DFT results

| compound | space group | case | functional | remark | result |
|---|---|---|---|---|---|
| tetragonal Zr-Pd-Ag compound ZrPdAg(110) surface | I4mm | d_slab = 4.9 Å | PBEsol+DMFT | - | max. long-lived d moment (PM state) 0.000 Bohr magnetons; maximum short-time (τ = 0) d-shell moment 0.778 Bohr magnetons; quasi-particle mass in units of the bare band mass 1.004 |
| B2 CoFe | - | Si_{Co}, 1/16 substitution | PBEsol+DMFT | - | max. long-lived d moment (PM state) 2.399 Bohr magnetons; maximum short-time (τ = 0) d-shell moment 2.672 Bohr magnetons |
| orthorhombic Fe-Ni compound FeNi2(001) surface | Cmcm | d_slab = 3.5 Å | PBEsol+DMFT | - | max. long-lived d moment (PM state) 2.773 Bohr magnetons; maximum short-time (τ = 0) d-shell moment 2.897 Bohr magnetons |
| tetragonal Ru-Co-Cu-Al compound RuCoCu2Al4 | P4mm | Cd_{Al} (next to 6 Al, 4 Co and 4 Cu), 1/16 substitution | PBEsol+DMFT | - | max. long-lived d moment (PM state) 0.214 Bohr magnetons; maximum short-time (τ = 0) d-shell moment 1.348 Bohr magnetons |
| trigonal Ti-Co-Al compound Ti2Co4Al3 | P-3m1 | Si_{Al} (14-fold site), 1/12 substitution | PBEsol+DMFT | - | max. long-lived d moment (PM state) 0.435 Bohr magnetons; maximum short-time (τ = 0) d-shell moment 1.593 Bohr magnetons |
| Mn4Ir7Ge6 | Im-3m | Cu substituting for Ir (6-fold site), 1 in 14 | PBEsol+DMFT | not the ground state | max. long-lived d moment (PM state) 3.845 Bohr magnetons; maximum short-time (τ = 0) d-shell moment 3.955 Bohr magnetons |
| triclinic Ba2NiTe4O10Cl2 | P-1 | As_{O} (site 5 of 5), 1/20 substitution | PBEsol+DMFT | - | max. long-lived d moment (PM state) 1.874 Bohr magnetons; maximum short-time (τ = 0) d-shell moment 1.910 Bohr magnetons |
| tetragonal barium niobium oxide (BaNb7O9) | P4/mmm | - | PBEsol+DMFT | - | max. long-lived d moment (PM state) 0.092 Bohr magnetons; maximum short-time (τ = 0) d-shell moment 1.578 Bohr magnetons |